DFT results

Crystal; Space group; Theory; E_f [eV/atom]
ScInAlN3; #44; DFT (PBE); -0.80
Al2H; #166; DFT (PBE); 0.27
AuSiAs; #216; DFT (PBEsol); 0.20
Cs3SbAsCl9; P3m1; PET-OMat-S (machine-learned potential); -1.57